Calculated properties

Q: What does r²SCAN give for rhombohedral Y3Zn2Al2Ge4As (R3m, rhombohedral)?
A: The atomic volume is 21.6 Å^3/atom.

Q: What does r2SCAN+rVV10 give for trigonal LuMg2S3 (P-3m1, trigonal)?
A: The smallest eigenvalue of the plasma frequency tensor is 1.52 eV, the principal plasma energy ratio ħω_p,mid/ħω_p,max is 1, the planar-surface α_s is 65 %, the light transmittance τ_v of a layer of thickness 10 nm under daylight illumination is 86 %, the plasmonic FOM (−Re ε/Im ε) at 1550 nm is 5.28 and the reflectivity R(λ = 1550 nm) is 67 %.

Q: What does r²SCAN give for tetragonal BiAsO4 (I4_1/a, tetragonal)?
A: The E_form is -1.43 eV per atom.
When BiAsO4 (phase not stated) is measured, the formation enthalpy is -795.21 kJ/mol (298.15 K).

Q: What does r²SCAN give for TiMn20Si7 (R-3)?
A: The computed energy gap is 0.00 eV.